First-principles data

ωB97M-V/C-PCM//B3LYP-D4 predicts that the Si(OH)F2-GeH3 + CH3C(O)OOH reaction in water (Si-Ge bond oxidation, cluster model of SiGe) (3 further explicit waters, etchant at 1 mol/L, multistep oxidation) (remark: this method missed its lab check) has a relative Gibbs energy of the pre-reactive complex (25 °C, separated reactants as zero) of 31.2 kJ mol⁻¹, a ΔG at 25 °C from the separated reactants to the first transition state (Si–O bond formation with hydrogen transfer) of 58.6 kJ mol⁻¹, a relative Gibbs energy of the intermediate adduct (25 °C, separated reactants taken as zero) of 45.1 kJ mol⁻¹, a Gibbs free energy of TS2 (Ge–O bond formation, Si–Ge and O–O bond cleavage) relative to the separated reactants at 25 °C of 70.9 kJ mol⁻¹ and a Gibbs free energy of the product complex relative to the separated reactants at 25 °C of -452.4 kJ mol⁻¹.
PBE0-D3(BJ)/SMD//B3LYP-D4 gives the NH3-promoted aqueous hydrolysis of the Si-Si bond of SiH2(OH)-SiH3 (Si cluster model) (3 further explicit waters, etchant at 1 mol/L, associative path) (remark: this method missed its lab check) a relative Gibbs energy of the pre-reactive complex (25 °C, separated reactants as zero) of 10.5 kJ mol⁻¹, a ΔG at 25 °C from the separated reactants to the first transition state (Si–O bond formation with hydrogen transfer) of 44.4 kJ mol⁻¹, a Gibbs free energy of the first intermediate (adduct) relative to the separated reactants at 25 °C of 40.6 kJ mol⁻¹, a Gibbs energy change from the separated reactants to transition state 2 (Si–Si bond scission) at 25 °C of 52.7 kJ mol⁻¹, a Gibbs free energy change at 25 °C from the separated reactants to the second intermediate, with the bond broken and a new group bonded to the central atom of 27.9 kJ mol⁻¹ and a ΔG(TS3, H transfer) vs. separated reactants at 25 °C of 27.4 kJ mol⁻¹.
ωB97M-V/C-PCM//B3LYP-D4 predicts that the aqueous cleavage of the Si-O bond of Si(OH)3-OSiH3 (a cluster model of SiO2) by H3PO4 (2 further explicit waters, etchant at 1 mol/L, associative path) (remark: this method missed its lab check) has a relative Gibbs energy of the pre-reactive complex (25 °C, separated reactants as zero) of 13.6 kJ mol⁻¹, a Gibbs free energy of the first intermediate (adduct) relative to the separated reactants at 25 °C of 27.4 kJ mol⁻¹, a G_rel of the 2nd TS (H transfer, 25 °C, reference: reactants at infinite separation) of 70.4 kJ mol⁻¹, a TS3 free energy vs. free reactants (Si-O bond rupture, 25 °C) of 57.2 kJ mol⁻¹ and a Gibbs free energy of the product complex relative to the separated reactants at 25 °C of 21.3 kJ mol⁻¹.
DLPNO-CCSD(T)/CBS//B3LYP-D4 plus ωB97M-V/SMD solvation gives the aqueous cleavage of the Si-H bond of Si(CH3)3-H (a cluster model of hydrogen-rich SiC or SiCO) by HF (3 further explicit waters, etchant at 1 mol/L, direct path with no adduct) (remark: this method missed its lab check) a relative Gibbs energy of the pre-reactive complex (25 °C, separated reactants as zero) of 27.7 kJ mol⁻¹, a Gibbs free energy of activation for Si–F bond formation, Si–H bond cleavage and 4 H transfers at 25 °C relative to the separated reactants of 141.8 kJ mol⁻¹ and a Gibbs free energy of the product complex relative to the separated reactants at 25 °C of -78.8 kJ mol⁻¹.
DLPNO-CCSD(T)/CBS//B3LYP-D4 plus ωB97M-V/SMD solvation predicts that Si–P bond cleavage of the Si(OH)3–PH2 cluster (P-doped Si model) by HF2⁻ in water (3 further explicit waters, etchant at 1 mol/L, associative path) (remark: this method missed its lab check) has a relative Gibbs energy of the pre-reactive complex (25 °C, separated reactants as zero) of 12.8 kJ mol⁻¹, a ΔG of TS1 for Si-F bond formation at 25 °C with respect to the separate reactants of 47.9 kJ mol⁻¹, a Gibbs free energy of the first intermediate (adduct) relative to the separated reactants at 25 °C of 35.8 kJ mol⁻¹, a G(TS2) − G(separated reactants) for the Si–P bond-breaking step at 25 °C of 42.2 kJ mol⁻¹, a Gibbs free energy change at 25 °C from the separated reactants to the second intermediate, with the bond broken and a new group bonded to the central atom of 23.2 kJ mol⁻¹ and a ΔG(TS3, H transfer) vs. separated reactants at 25 °C of 30.9 kJ mol⁻¹.
ωB97M-V/C-PCM//B3LYP-D4 predicts that the aqueous Si(SiH3)3-H + H2O reaction (Si-H cleavage, Si cluster model) (4 further explicit waters, in pure water, associative path) (remark: this method missed its lab check) has a relative Gibbs energy of the pre-reactive complex (25 °C, separated reactants as zero) of 31.7 kJ mol⁻¹, a free energy of TS1 with respect to the isolated reactants at 25 °C (Si–O formation with 2 H transfers) of 131.8 kJ mol⁻¹, a relative Gibbs energy of the intermediate adduct (25 °C, separated reactants taken as zero) of 130.7 kJ mol⁻¹, a ΔG‡ of TS2 measured from the separated reactants at 25 °C (Si–H scission and 2 H transfers) of 141.4 kJ mol⁻¹ and a Gibbs free energy of the product complex relative to the separated reactants at 25 °C of -13.9 kJ mol⁻¹.
PBE0-D3(BJ)/SMD//B3LYP-D4 gives the aqueous reaction of water with the SiO2 model cluster SiF3-OSi(OH)3 that breaks the Si–O bond (1 further explicit water, in pure water, associative path) (remark: this method missed its lab check) a relative Gibbs energy of the pre-reactive complex (25 °C, separated reactants as zero) of 4.1 kJ mol⁻¹, a ΔG of TS1 for Si-O bond formation at 25 °C with respect to the separate reactants of 22.5 kJ mol⁻¹, a Gibbs free energy of the first intermediate (adduct) relative to the separated reactants at 25 °C of 14.5 kJ mol⁻¹, a G_rel of the 2nd TS (H transfer, 25 °C, reference: reactants at infinite separation) of 28.1 kJ mol⁻¹, a ΔG(IM2) relative to isolated reactants (adduct, T = 25 °C) of 23.8 kJ mol⁻¹ and a Gibbs free energy change for forming the third intermediate (adduct) from the isolated reactants at 25 °C of 31.3 kJ mol⁻¹.
ωB97M-V/C-PCM//B3LYP-D4 gives hydrolytic Si–Si scission of Si(OH)3-Si(SiH3)(GeH3)2, a cluster model for SiGe, in water (3 further explicit waters, in pure water, associative path) (remark: this method missed its lab check) a relative Gibbs energy of the pre-reactive complex (25 °C, separated reactants as zero) of 17.1 kJ mol⁻¹, a ΔG of TS1 for Si-O bond formation at 25 °C with respect to the separate reactants of 57.3 kJ mol⁻¹, a Gibbs free energy of the first intermediate (adduct) relative to the separated reactants at 25 °C of 62.8 kJ mol⁻¹, a relative Gibbs free energy of transition state 2 at 25 °C (Si–Si bond cleavage and H transfer, separated reactants taken as zero) of 86.4 kJ mol⁻¹, a Gibbs free energy change at 25 °C from the separated reactants to the second intermediate, with the bond broken and a new group bonded to the central atom of 55.5 kJ mol⁻¹ and a Gibbs free energy of the product complex relative to the separated reactants at 25 °C of -72.5 kJ mol⁻¹.
DLPNO-CCSD(T)/CBS//B3LYP-D4 plus ωB97M-V/SMD solvation predicts that aqueous-phase Ge-O bond scission by HF in the SiGe oxide model cluster Ge(OH)3-OSiH3 (no further explicit waters, etchant at 1 mol/L, associative path) (remark: this method missed its lab check) has a relative Gibbs energy of the pre-reactive complex (25 °C, separated reactants as zero) of 9.0 kJ mol⁻¹, a ΔG at 25 °C from the separated reactants to the first transition state (Ge–F bond formation with hydrogen transfer) of 84.3 kJ mol⁻¹, a Gibbs free energy of the first intermediate (adduct) relative to the separated reactants at 25 °C of 1.3 kJ mol⁻¹, a G_rel of the 2nd TS (H transfer, 25 °C, reference: reactants at infinite separation) of 89.0 kJ mol⁻¹, a ΔG(IM2) relative to isolated reactants (adduct, T = 25 °C) of 18.5 kJ mol⁻¹ and a TS3 free energy vs. free reactants (Ge-O bond rupture, 25 °C) of 15.7 kJ mol⁻¹.
LC-ωPBE-D3(BJ)/SMD//B3LYP-D4 gives the aqueous cleavage of the Si-As bond of SiH2(OH)-AsH2 (a cluster model of arsenic-doped silicon) by F⁻ with NH4⁺ (3 further explicit waters, etchant at 1 mol/L, its parts already together, associative path) (remark: this method missed its lab check) a relative Gibbs energy of the pre-reactive complex (25 °C, separated reactants as zero) of 21.0 kJ mol⁻¹, a ΔG of TS1 for Si-F bond formation at 25 °C with respect to the separate reactants of 40.2 kJ mol⁻¹, a Gibbs free energy of the first intermediate (adduct) relative to the separated reactants at 25 °C of 29.1 kJ mol⁻¹, a G(TS2) − G(separated reactants) for the Si–As bond-breaking step at 25 °C of 44.7 kJ mol⁻¹, a Gibbs free energy change at 25 °C from the separated reactants to the second intermediate, with the bond broken and a new group bonded to the central atom of 32.4 kJ mol⁻¹ and a ΔG(TS3, H transfer) vs. separated reactants at 25 °C of 34.0 kJ mol⁻¹.
PBE0-D3(BJ)/SMD//B3LYP-D4 gives aqueous Si-O scission with F⁻ as the etching species (SiF3-OSi(OH)3 cluster for SiO2) (2 further explicit waters, etchant at 1 mol/L, associative path) (remark: this method missed its lab check) a relative Gibbs energy of the pre-reactive complex (25 °C, separated reactants as zero) of -4.1 kJ mol⁻¹, a Gibbs free energy of the first intermediate (adduct) relative to the separated reactants at 25 °C of -48.0 kJ mol⁻¹, a Gibbs free energy change ΔG on going from the separated reactants to the second TS (Si–O bond formation) at 25 °C of -22.2 kJ mol⁻¹, a ΔG(IM2) relative to isolated reactants (adduct, T = 25 °C) of -32.2 kJ mol⁻¹, a G(TS3, 2 H transfers) − ΣG(isolated reactants) at 25 °C of 0.8 kJ mol⁻¹ and a Gibbs free energy change for forming the third intermediate (adduct) from the isolated reactants at 25 °C of -13.1 kJ mol⁻¹.
ωB97M-V/SMD//B3LYP-D4 predicts that the aqueous cleavage of the Hf-O bond of Hf(OH)3-OHf(OH)3 (a cluster model of HfO2) by F⁻ (4 further explicit waters, etchant at 1 mol/L, a path on which the metal first binds the new group) (remark: this method missed its lab check; includes the metal's uptake of water; the metal may hold too few waters; forms with a further bridge, which can be much lower, were left out) has a relative Gibbs energy of the pre-reactive complex (25 °C, separated reactants as zero) of -106.0 kJ mol⁻¹, a ΔG of TS1 for Hf-F bond formation at 25 °C with respect to the separate reactants of -78.6 kJ mol⁻¹, a Gibbs free energy of the intermediate (bond intact, new non-water ligand on the metal) relative to the separated reactants at 25 °C of -147.8 kJ mol⁻¹, a G(TS2) − G(separated reactants) for the Hf–O bond-breaking step at 25 °C of -90.5 kJ mol⁻¹ and a Gibbs free energy of the product complex relative to the separated reactants at 25 °C of -126.2 kJ mol⁻¹.
ωB97M-V/C-PCM//B3LYP-D4 gives the aqueous reaction in which a water molecule, assisted by HF, cleaves the Si-Cl bond of SiCl2(OH)-Cl (3 further explicit waters, etchant at 1 mol/L, associative path) (remark: this method missed its lab check) a relative Gibbs energy of the pre-reactive complex (25 °C, separated reactants as zero) of 18.8 kJ mol⁻¹.
ωB97M-V/SMD//B3LYP-D4 predicts that Si nitride Si-N bond cleavage by H2F3⁻ (Si(NH2)(OH)2-NH2 cluster, aqueous phase) (3 further explicit waters, etchant at 1 mol/L, associative path) (remark: this method missed its lab check) has a relative Gibbs energy of the pre-reactive complex (25 °C, separated reactants as zero) of -15.4 kJ mol⁻¹, a ΔG at 25 °C from the separated reactants to the first transition state (Si–F bond formation with hydrogen transfer) of 17.4 kJ mol⁻¹, a Gibbs free energy of the first intermediate (adduct) relative to the separated reactants at 25 °C of -44.8 kJ mol⁻¹, a ΔG(IM2) relative to isolated reactants (adduct, T = 25 °C) of -44.0 kJ mol⁻¹, a ΔG(TS2, Si–N cleavage + H transfer) vs. separated reactants at 25 °C of -29.1 kJ mol⁻¹ and a Gibbs free energy of the product complex relative to the separated reactants at 25 °C of -69.9 kJ mol⁻¹.
LC-ωPBE-D3(BJ)/SMD//B3LYP-D4 predicts that neutral hydrolysis of the Ge–N bond of GeF3-NHGe(OH)3 (a model cluster for the oxidized germanium nitride surface) in water (3 further explicit waters, in pure water, associative path) (remark: this method missed its lab check) has a relative Gibbs energy of the pre-reactive complex (25 °C, separated reactants as zero) of 12.9 kJ mol⁻¹, a Gibbs free energy of the first intermediate (adduct) relative to the separated reactants at 25 °C of -12.7 kJ mol⁻¹, a ΔG(IM2) relative to isolated reactants (adduct, T = 25 °C) of -24.4 kJ mol⁻¹, a ΔG(TS3, H transfer) vs. separated reactants at 25 °C of -17.8 kJ mol⁻¹, a Gibbs free energy change for forming the third intermediate (adduct) from the isolated reactants at 25 °C of -32.0 kJ mol⁻¹ and a relative Gibbs energy of TS4 (Ge-O bond forming, 25 °C, separated reactants = 0) of -18.8 kJ mol⁻¹.
ωB97M-V/C-PCM//B3LYP-D4 gives aqueous Si-N scission with H3PO4 as the etching species (SiF3-N(CH3)2 cluster for SiCN) (3 further explicit waters, etchant at 1 mol/L, associative path) (remark: this method missed its lab check) a relative Gibbs energy of the pre-reactive complex (25 °C, separated reactants as zero) of 30.2 kJ mol⁻¹, a free energy of TS1 with respect to the isolated reactants at 25 °C (Si–O formation with 4 H transfers) of 36.1 kJ mol⁻¹, a Gibbs free energy of the first intermediate (adduct) relative to the separated reactants at 25 °C of -50.5 kJ mol⁻¹, a Gibbs free energy change ΔG on going from the separated reactants to the second TS (Si–O bond formation) at 25 °C of -21.4 kJ mol⁻¹, a ΔG(IM2) relative to isolated reactants (adduct, T = 25 °C) of -62.8 kJ mol⁻¹ and a Gibbs free energy change for forming the third intermediate (adduct) from the isolated reactants at 25 °C of -63.5 kJ mol⁻¹.